crystal, symmetry, theory, total magnetic moment per atom [μB/atom]
monoclinic Mg5ZnO6, "C2/m, no. 12", r2SCAN, 0.00
hexagonal Ti6GaGe, "P-6m2, no. 187", r2SCAN, 0.00